Within PBEsol, V$_{\mathrm{Ge}}^{0}$ (site 4 of 9) in Ge$_9$Sn in R3m (supercell size: 30 atoms) is found to have an avg. 1NN radial relaxation around the defect (+ outward, − inward) of -0.400 angstrom and a maximum host-atom displacement of 0.714 angstrom.

Within PBEsol, Ca substituting for Li in layered LiCoO2 in R-3m (1 in 7) is found to have a lattice parameter along the a axis of 2.862 angstrom, a unit-cell edge length c of 14.12 angstrom, a mean distance between the dopant and its 6 nearest neighbours of 2.207 angstrom and a relative variation of the volume per atom of 5.819 %.